Simulation summary

Task: estimate the r2SCAN+rVV10 result for the removal of one surface atom as Si(g) on initially bare Si(100), with buckled dimers (p(2×2)), after adsorbing 13.5 N per nm² (1.18 nm² cell) (remark: not checked against measurements; a rebuilt layer, which a real surface needn't reach; an upper bound).
Answer: energy cost of removal at the easiest site found, with any ligands abstracted from the surface 5.38 eV

Task: estimate the r2SCAN+rVV10 result for the removal of one surface atom as GeCl2(g) on Ge(100)-p(2×2) + 6.3 HCl/nm², adsorbed on the bare buckled-dimer surface (1.28 nm² slab cell) (remark: not checked against measurements; a rebuilt layer, which a real surface needn't reach; an upper bound).
Answer: energy cost of removal at the easiest site found, with any ligands abstracted from the surface 1.84 eV

Task: estimate the r2SCAN+rVV10 result for the removal of one surface atom as Rh(g) on initially bare Rh(100), after adsorbing 13.9 H per nm² (1.15 nm² cell) (remark: not checked against measurements; an upper bound; r2SCAN+rVV10's magnetism here may be an artefact).
Answer: energy cost of removal at the easiest site found, with any ligands abstracted from the surface 7.29 eV

Q: What does r2SCAN+rVV10 give for the removal of one surface atom as SiCl(g) on 4H-SiC(0001) with a full H monolayer on the surface Si atoms, after 1.0 nm⁻² of the H have been replaced by Cl (0.98 nm² slab cell) (remark: not checked against measurements; an upper bound; on the hexagonally stacked one of this polytype's two terraces)?
A: The energy cost of removal at the easiest site found, with any ligands abstracted from the surface is 9.52 eV.